Q: What does TM give for PtTiGeSi (#99)?
A: The formation energy is -0.54 eV per atom.

Q: What does MACE-MPA-0 (machine-learned potential) give for Ba2PtCuSb2 (P-6m2)?
A: The B0 is 49 GPa.

Q: What does HSE06 hybrid DFT give for AuCu2InSn4 (#164)?
A: The DOS near EF (about ±0.2 eV) is 0.374 states/eV per atom.

Q: What does PBE0 give for Ca2AsH (#129) (in the Ca2SbH lattice)?
A: The computed direct gap Eg,dir is 3.039 eV.

Task: estimate the SevenNet-0 (machine-learned potential) result for CaOF (#12) (under biaxial strain of +1.2% in the (001) plane).
Answer: atomic volume 13.6 Å3/atom

Task: estimate the HSE06+D3 result for CClSb (#107).
Answer: computed direct gap Eg,dir 3.364 eV, single-crystal elastic constant C11 2.32 GPa, single-crystal elastic constant C12 3.06 GPa, single-crystal elastic constant C13 1.40 GPa, single-crystal elastic constant C33 4.65 GPa and single-crystal elastic constant C44 -0.89 GPa

Task: estimate the DFT (PBEsol) result for Ru3NiAl6 (#38).
Answer: formation energy -0.63 eV per atom

Task: estimate the HSE06 hybrid DFT result for CrCoPd6 (#123) (remark: not the ground state).
Answer: DOS near EF (about ±0.2 eV) 0.585 states/eV per atom, electron spin polarization in an energy window around EF -50.75 % and maximum local spin moment 3.597 μB

Task: estimate the HSE06@PBE result for CsH (cesium hydride) (#225) (in the RbH lattice).
Answer: computed electronic band gap 2.91 eV

Task: estimate the N12 result for Ag12Sn3Au (#42).
Answer: computed electronic band gap 0.00 eV

Task: estimate the optB88-vdW result for Sc4GeSe3 (#65).
Answer: computed electronic band gap 0.00 eV

Q: What does r2SCAN meta-GGA give for Ni4Ag3In3 (P2/m)?
A: The average Ag-site bond length (first coordination sphere) is 2.803 Å.